Computed values

When CuFe3PtNi (space group Pmm2) (at 2.5 GPa) is calculated with DFT-PBEsol, the lattice parameter a is 2.572 Å, the b-axis lattice constant is 3.625 Å, the c-axis length is 7.583 Å, the density is 11.39 g/cc, the mean nearest-neighbor separation is 2.451 Å and the mean distance between the copper site and the 12 closest atoms is 2.543 Å. When TiPd3Au2 (space group Cmmm, No. 65) is calculated with DFT-r2SCAN, the lattice parameter a is 4.023 Å, the b-axis lattice constant is 12.13 Å, the c-axis length is 3.860 Å, the density is 13.42 g/cc and the mean nearest-neighbor separation is 2.743 Å. When Hf2V3Rh (space group R-3m) (-1% biaxial strain in the (0001) plane) is calculated with DFT-r2SCAN, the lattice parameter a is 5.081 Å, the c-axis length is 12.84 Å, the density is 10.63 g/cc, the mean nearest-neighbor separation is 2.697 Å, the smallest first-neighbour distance of hafnium is 2.982 Å and the distance from hafnium to the furthest atom in its first coordination sphere is 3.208 Å. When TiSnTaS6 (space group R3, No. 146) ((0001) plane strained biaxially by -0.8%) is calculated with r²SCAN+D3(BJ), the lattice parameter a is 6.140 Å, the c-axis length is 17.32 Å, the density is 4.755 g/cc, the mean nearest-neighbor separation is 2.431 Å, the smallest first-neighbour distance of sulfur is 2.414 Å and the distance from sulfur to the furthest atom in its first coordination sphere is 2.591 Å.